Q: What does r²SCAN give for a C vacancy near the nitrided SiO₂/4H-SiC interfaces on both polar faces (1.3 Å into the 4H-SiC from interface 1, the Si face, (0001), of 4H-SiC against nitrided SiO2, at a site bonded to 4 Si) (remark: one site in one model; the same calculation in HSE06 missed its lab check)?
A: The (0/-1) charge transition level above the VBM of 4H-SiC is 2.38 eV.